| Compound | Space group | System | Method | Remark | Result |
|---|---|---|---|---|---|
| single Ge adatom on bare CoSi2(111), ending in a Si-Co-Si trilayer | - | - | transition-state theory on r²SCAN+rVV10 | this method missed its lab check on barriers | hopping rate per path in the easiest direction at 25 °C 62 s⁻¹; hopping rate per path in the easiest direction at 100 °C 8400 s⁻¹; hopping rate per path in the easiest direction at 250 °C 2.2e+06 s⁻¹; hopping rate per path in the easiest direction at 400 °C 5e+07 s⁻¹ |
| bare θ-TaN(0001), ending in Ta | - | C atom (in C2H5; bonded to 3 H and C, and to Ta of the surface) of reacted EtSH (split into C2H5 (on Ta), S (on Ta) and H (on Ta)), surface coverage 1.12 nm⁻² | RPBE ΔSCF on r²SCAN+rVV10 geometries | its lab check passed, but had no case like this; the surface is metastable, as it has a lower form; other products may be lower | C 1s BE (vs. E_F, one-point calibration to experiment) 284.80 eV |
| monoclinic HfO₂ | - | Ca–H complex (Ca_Hf–Hᵢ), μ_tot(q = +2) = 1 μB, μ_tot(q = +1) = 0 μB | DD-r²SCAN | the same atoms are lower as another defect; such values missed their lab check | 1D effective phonon energy ħΩ, charge +2, +2/+1 CCD 26 meV; structural relaxation energy of the q = +1 state from the atomic positions of the q = +2 state 1.38 eV; Huang–Rhys S of the final charge state +1 after a vertical transition at the geometry of charge state +2 42; 1D effective phonon energy ħΩ, charge +1, +2/+1 CCD 29 meV; PL FWHM (0 K, electron capture, initial charge +2) 0.55 eV |
| As vacancy with extra H near the In-terminated InAs(001)/Al₂O₃ interface | - | 2.0 Å into InAs from interface 1 (cation-terminated top (001) face of InAs, in contact with Al₂O₃) | HSE06 | one site in one model; its depth differs with its charge | net spin magnetic moment in charge state -1 1 Bohr magnetons; nearest-neighbor distance of the H atom, to In, charge state -1 1.737 Å; q_IAO(H), charge state -1 -0.16 e; highest Hirshfeld atomic spin density, on In, q = -1 0.22 Bohr magnetons |
| TS2 (Si–N hydrolysis assisted by H₃PO₄, SiBN model cluster Si(NH₂)₃-NHBH₂, aqueous phase) | - | 3 further explicit waters, etchant at 1 mol/L, associative path; at this point: 2 H transfers | ωB97M-V/SMD//B3LYP-D4 | - | bond order (Wiberg) of the Si–N linkage to the departing fragment 0.69; q_IAO(central Si) 1.74 e; q_IAO(leaving N) -0.94 e |
| B2 Nb1 | P6/mmm | O interstitial (Oᵢ), energetically preferred site, O with 2 neighboring B | r2SCAN | the real crystal is probably full of vacancies, unlike this ideal one; rough, from a coarse k-mesh | Ω_rel 12.8 Å3 |
| N at the Mo/β-Si₃N₄ coincidence phase boundary, (110) plane of Mo against (0001) plane of β-Si₃N₄ | - | one solute atom per 1.05 nm², with Si₃N₄ strained 3.6% and 1.5% to fit a 15:2 surface-cell match at 19.5° rotation | r2SCAN | not checked against measurements; an idealized interface, with no sites tried inside the Si3N4; the fracture surfaces are metastable; may not be fully relaxed; the parted face has a broken bond, near which the guest sits; includes a transfer of charge that parted faces wouldn't have | E_seg,FS (interstitial site in bulk Mo, solute on the Si₃N₄ fracture surface, negative if favourable) -0.90 eV |
| otherwise H-terminated Si(110) | - | band of the Si-H stretch of SiH bonded to three Si (2 modes per cell) beside the reacting site before the step Ge2H6(g) → GeH3* + GeH3* (at two bonded surface atoms (bare Si and bare Ge)), simulation cell of 1.3 nm² | rev-vdW-DF2 | - | average length of the stretching bonds 1.509 Å |
| amorphous InGaZnO₄ with a surface OH density of 6.9 nm⁻² | - | band of the bend of OH bonded to Ga and W (the 3rd highest in wavenumber of 3 such; one mode per cell) at the reacting site after the step O-WF5* + H2O → O-WF4(OH)* + HF (earlier: WF6 binds at O-H and loses F as HF), simulation cell of 1.2 nm² | r²SCAN+rVV10 | such values missed their lab check in r2SCAN+rVV10; one small patch, and a learned potential made the glass; the product may have lower forms | harmonic vibrational frequency 513 1/cm |
| single Mn adatom on 1.5% biaxially tensile-strained Au(111) | - | - | r²SCAN+rVV10 | not checked against measurements | E_a for hopping along the fast-diffusion direction 0.066 eV; exchange diffusion barrier with a surface atom 0.504 eV |
| amorphous oxide with a metal composition of In:Ga:Zn = 2:3:1 | - | Ga atom (bonded to 5 O; 3.67 Å from the defect) at interstitial H (charge +1; as a hydroxyl; nearest metals Ga at 2.4 Å, Ga at 2.5 Å, Ga at 3.2 Å, Ga at 3.2 Å and In at 3.5 Å) | r2SCAN | not checked against measurements; a learned potential made the glass; includes a lasting rearrangement of the glass; without the cell's charged background, about 0.2 eV higher per unit of positive charge; with the core hole its sign may differ | Ga 1s binding energy shift in the initial-state approximation, relative to the Ga mean in the pristine film -0.41 eV; initial-state Ga 1s core-level shift (CLS) from the same atom's binding energy in the pristine structure -0.01 eV |
| aqueous reaction with reactants H₃PO₄ and Ge(OH)₃(NHGeF₃) and products P(O)(OH)₂(OGeF₃) and Ge(OH)₃(NH₂) | - | in pure water, 1 M undissociated molecules, continuum solvation only | r²SCAN-D4/SMD//B3LYP-D4 | checked against only a few measurements | Δ_rG(25 °C) 18.0 kJ/mol |
| amorphous SiO2 between TiN(001) electrodes with 1.7 more O per nm² | - | Si atom (bonded to 4 O at 1.58 to 1.69 Å; bonded to the added O; 2.8 Å into the amorphous SiO2 from the electrode's outer plane) at interstitial O (1.8 Å into the amorphous SiO2 from the electrode's outer plane) in a stack | LAK ΔSCF on r²SCAN geometries | atoms' shifts narrowly missed their lab check; one small model of the interface; the shift's zero is unsure by a few tenths of an eV; the frozen core made Si's shifts 12% too large in test molecules | Si 2p CLS vs. the mean BE 3–5.5 Å from the metal in defect-free a-SiO₂ -0.64 eV |
| reaction dmap* → CH3N(CH3)CH2C(CH3)O* + H* on Al-terminated Ni2Al3(10-11) | - | dmap: 1-dimethylamino-2-propoxide | harmonic transition-state theory on rev-vdW-DF2 | this method missed its lab check on barriers; the barrier may be too low, as DFT didn't follow the whole path | decadic logarithm of the forward rate coefficient in s⁻¹ at 200 °C -1.5; decadic logarithm of the forward rate coefficient in s⁻¹ at 300 °C 1.1; decadic logarithm of the forward rate coefficient in s⁻¹ at 400 °C 3.0; log10(k_rev/s⁻¹) at 300 °C, per site at unit coverages -0.5 |
| Si–Si bond-breaking reaction between HF and the silicon model molecule Si(OH)₃-Si(OH)₃ in H2O solution | - | 1 M etchant, 3 more waters treated explicitly, associative channel | ωB97M-V/C-PCM//B3LYP-D4 | this method missed its lab check | Gibbs energy change ΔG for forming the prereaction complex from the separated reactants at 25 °C 27.7 kJ/mol; activation free energy from the separated reactants to the first transition state (Si–F bond formation) at 25 °C 60.9 kJ/mol; ΔG of the first intermediate (adduct) vs. separated reactants at 25 °C 48.7 kJ/mol; ΔG(separated reactants → TS2) for Si–Si bond cleavage at 25 °C 83.9 kJ/mol; ΔG of the second intermediate vs. separated reactants (bond broken, new group bound to the center, 25 °C) 43.4 kJ/mol; ΔG‡ of TS3 (step with 2 H transfers) with respect to the separated reactants at 25 °C 57.4 kJ/mol |
| gas-phase reaction WCl4(NMe2)2 → WCl3(NMe2)2 + Cl | - | - | a collision-limit estimate on PBE0-D3(BJ) | not checked against measurements | upper bound on log10(k∞/s⁻¹) at 400 °C -1.7 |
| rock salt PbSe | - | Si dopant on a Se site (SiSe), at the chemical-potential limit giving the lowest formation energy, Δμ(Si) = 0 eV, Δμ(Se) = -1.33 eV (elemental references) | r²SCAN+rVV10 with HSE06 band edges | not checked against measurements | defect formation energy at the valence band maximum (q = -1) 2.54 eV; defect formation energy at the valence band maximum (q = -2) 2.56 eV; formation energy (E_F = E_g/2) 1.84 eV |
| α-Al₂O₃ | R3̄c | La–Zr complex (LaAl–ZrAl), charge +2, spin 1/2, about C1 symmetry, nucleus: La with 11 O at 2.13 to 3.07 Å, part of the defect, 4.13 Å from the atom with the most spin | r²SCAN on HSE06 geometries | - | spin density integrated over the atom's Voronoi cell 0.035 electrons |
| alpha-cristobalite SiO₂ (101) surface carrying 4.9 × 10¹⁴ single silanols/cm² | - | band of the Si-O stretch of OH bonded to Hf and Si (one mode per cell) at the reacting site before the step O-HfCl3* + Me2NNH2 → O-HfCl2(NHNMe2)* + HCl (earlier: HfCl4 binds at O-H and loses Cl as HCl), simulation cell of 1.6 nm² | rev-vdW-DF2 | - | average length of the stretching bonds 1.688 Å |
| amorphous Ga-Zn mixed oxide with a molar Ga-to-Zn ratio of 2:1 | - | O atom (bonded to 3 Ga and 1 Zn; to 2 Ga and 1 Zn without the defect; 3.80 Å from the defect) at an O vacancy holding two H (charge 0; as two H on metals; the missing O was bonded to 2 Ga and 1 Zn; nearest metals Ga at 2.0 Å, Zn at 2.0 Å, Ga at 2.3 Å, Ga at 3.2 Å and Ga at 3.2 Å) | LAK on r²SCAN geometries | such values missed their lab check; a learned potential made the glass | C_Q(¹⁷O) 2.09 MHz |
| reaction Al(Me-amd)(CH3)* → Al(Me-amd)* + CH3* on Al/Cu-terminated θ-CuAl2(101) | - | Me-amd: N,N'-dimethylacetamidinate | r²SCAN+rVV10//rev-vdW-DF2 | the same calculation in rev-vdW-DF2 missed its lab check | E_TS − E_IS, with the adsorbed reactant as initial state 0.65 eV |
| SiHF₂* → SiF₂* + H* on Si-terminated HfSi(210) (b < c < a) | - | - | harmonic transition-state theory on rev-vdW-DF2 | this method missed its lab check on barriers | decadic logarithm of the forward rate coefficient in s⁻¹ at 200 °C 10.6; decadic logarithm of the forward rate coefficient in s⁻¹ at 300 °C 11.0; decadic logarithm of the forward rate coefficient in s⁻¹ at 400 °C 11.3; log10(k_rev/s⁻¹) at 300 °C, per site at unit coverages 11.5 |
| (001)-oriented ferroelectric PbZr₀.₅Ti₀.₅O₃ film (P4mm) sandwiched between short-circuited TiN(001) electrodes | - | 16 cation planes thick, ending in (Zr,Ti)O2 below and PbO above, ordered alloy, rock-salt TiN strained to fit the film, abrupt single-domain model, polarized away from the top interface, at the interface that the polarization points toward | r²SCAN+rVV10 | not checked against measurements; the electrode is strained by up to 5.5% | areal number density of film Zr to electrode Ti contacts 12.6 per nm²; shortest contact distance between film Zr and electrode Ti atoms 2.92 Å; avg. contact length, film Zr to electrode Ti 2.93 Å |
| surface reaction Zr(CH₃)₂* + H* ⟶ Zr(CH₃)* + CH₄* over a ZrSi₂(021) slab with Si termination, in the c < a < b axis setting | - | - | r²SCAN+rVV10//rev-vdW-DF2 | the same calculation in rev-vdW-DF2 missed its lab check; the saddle is only one stage's, and another may be higher; DFT didn't follow the whole path | energy barrier measured from the isolated adsorbed reactants 1.19 eV |
| cleavage of the Si–N bond of the silicon nitride cluster model Si(NH₂)₃-NH₂ by H₃PO₄ in aqueous solution | - | 1 M etchant, 4 more waters treated explicitly, associative channel | LC-ωPBE-D3(BJ)/SMD//B3LYP-D4 | this method missed its lab check | Gibbs energy change ΔG for forming the prereaction complex from the separated reactants at 25 °C -17.8 kJ/mol; activation free energy from the separated reactants to the first transition state (Si–O bond formation) at 25 °C 2.2 kJ/mol; ΔG of the first intermediate (adduct) vs. separated reactants at 25 °C -32.0 kJ/mol; Gibbs free energy of TS2 (3 H transfers) relative to the separated reactants at 25 °C -30.4 kJ/mol; ΔG of the second intermediate vs. separated reactants (adduct, 25 °C) -88.0 kJ/mol; Gibbs free energy change for forming the third intermediate (adduct) from the isolated reactants at 25 °C -76.6 kJ/mol |
| non-polar orthorhombic (Pbcn) Hf0.5Zr0.5O2 with C on 3.12% of the anion sites and compensating vacancies on 3.12% of the O sites | - | fully relaxed, single Hf₁₆Zr₁₆C₂O₆₀ SQS | r²SCAN+rVV10 | not checked against measurements | shortest pseudocubic lattice parameter 4.961 Å; middle pseudocubic lattice parameter 5.185 Å; largest pseudocubic lattice parameter 5.650 Å |
| α-quartz GeO2 | P3121 | N on O's site, net spin 1 μB at charge 0 and 0 μB at charge -1 | DD-r²SCAN | such barriers missed their lab check, and real ones can be far lower | ΔE_b for electron capture, q = 0 (classical, from potential energy curves along the configuration coordinate) 0.57 eV; E_b (Marcus), electron capture, q = 0 0.58 eV |
| MgAl₂O₄ spinel | - | Pb dopant on an Al site (PbAl) | HSE06 | spin-orbit coupling matters here, and is left out; the host's gap may be too narrow; this method missed its lab check | (1+/1−) defect level above the top of the valence band 4.03 eV; (1+/1−) defect level below the bottom of the conduction band 3.15 eV |
| single Co adatom on Ta(110) with Pt in a quarter of its top layer | - | - | transition-state theory on PBEsol with r²SCAN+rVV10's prefactor | not checked against measurements; the added element's arrangement is assumed | hopping rate per path in the easiest direction at 25 °C 0.23 s⁻¹; hopping rate per path in the easiest direction at 100 °C 110 s⁻¹; hopping rate per path in the easiest direction at 250 °C 130000 s⁻¹; hopping rate per path in the easiest direction at 400 °C 6.4e+06 s⁻¹ |
| β-SiC | - | Si-on-C antisite defect (SiC), μ_tot(q = +1) = 1 μB, μ_tot(q = 0) = 0 μB | HISS | such values missed their lab check | structural relaxation energy of the q = +1 state from the atomic positions of the q = 0 state 0.39 eV; Huang–Rhys S of the final charge state +1 after a vertical transition at the geometry of charge state 0 5.3; 1D effective phonon energy ħΩ, charge +1, +1/0 CCD 66 meV; structural relaxation energy of the q = 0 state from the atomic positions of the q = +1 state 0.46 eV; Huang–Rhys S of the final charge state 0 after a vertical transition at the geometry of charge state +1 5.7; 1D effective phonon energy ħΩ, charge 0, +1/0 CCD 76 meV |
| bilayer of GaSe-type GaInS2 (S-In-Ga-S from the bottom) on GaSe midway between AbbA BaaB and AbbA CbbC stacking | - | site order bottom to top, uppercase = anion, coherently strained layers | rev-vdW-DF2 | not checked against measurements | dipole potential step (upper vacuum relative to lower vacuum) 228.8 mV |
| amorphous oxide with a metal composition of In:Ga:Zn = 3:2:1 | - | In atom (bonded to 5 O; to 6 O without the defect; 2.40 Å from the defect) at an O vacancy holding one H (charge -1; as H on metal; the missing O was bonded to 1 In, 1 Ga and 2 Zn; nearest metals Ga at 1.8 Å, Zn at 2.1 Å, In at 2.4 Å, Zn at 2.7 Å and Ga at 3.2 Å) | LAK on r²SCAN geometries | such values missed their lab check, which had only other elements; a learned potential made the glass; it may ionize in a larger cell; metals trap two of the electrons, and in HSE06 such forms are almost never as stable as charge +1 | ¹¹⁵In quadrupolar coupling constant C_Q -203 MHz |